Calculated properties

| formula | system | method | remark | Ge(attacked)–Se(leaving) distance [Å] | Ge(attacked)–O(molecule) distance [Å] | separation between the incoming molecule's O and the transferred H [Å] | distance of the transferred hydrogen atom from the leaving selenium atom [Å] |
|---|---|---|---|---|---|---|---|
| glassy GeSe2 | reaction Ge-Se + H2O → Ge-OH + H-Se of one molecule with one Ge-Se bond, TS for attack on Ge with 4 Se ligands, at one bond of length 2.34 Å selected for a low transition state, leaving Se attached to 2 Ge at 103° relative to the bond | r²SCAN+rVV10 | a learned potential made the glass; the highest of 2 saddles | 3.03 | 1.92 | 1.02 | 2.15 |